| Compound | Method | Remark | Result |
|---|---|---|---|
| the reaction Ta(CH3)(NH)Cl2* + H* → Ta(NH)Cl2* + CH4* on N-terminated ε-TaN(10-11) | rev-vdW-DF2 | the barrier may be far too high, as the path may not begin at the reactant's lowest pose | d(Ta–C) at the transition state for the bond being cleaved 2.31 Å; dTS(C-H), forming bond 1.45 Å; TS imaginary mode frequency with a frozen slab (absolute value) 987 cm^-1; net charge on the adsorbate at the saddle point (Bader partitioning) -0.76 e; ΔZPE‡ (forward) -0.01 eV |
| reaction Ta(cyclo[CCHCHCHCH])(Cp)* → Ta(Cp)* + cyclo[CCHCHCHCH]* on Si-terminated TaSi2(10-12) | rev-vdW-DF2 | - | d(Ta–C) at the transition state for the bond being cleaved 2.93 Å; TS imaginary mode frequency with a frozen slab (absolute value) 143 cm^-1; net charge on the adsorbate at the saddle point (Bader partitioning) -0.07 e; ΔZPE‡ (forward) -0.02 eV |
| bond scission of adsorbed Ta(C2H5)Br4 that gives TaBr4* and C2H5* on the Al-terminated (110) surface of Al3Ta | rev-vdW-DF2 | the barrier may be too low, as DFT didn't follow the whole path | d(Ta–C) at the transition state for the bond being cleaved 3.25 Å; TS imaginary mode frequency with a frozen slab (absolute value) 39 cm^-1; net charge on the adsorbate at the saddle point (Bader partitioning) -2.28 e; ΔZPE‡ (forward) -0.04 eV |